Simulation summary

LiMn3F7 (space group C2/c) | r²SCAN | total magnetic moment per atom: 0.0 μ_B/atom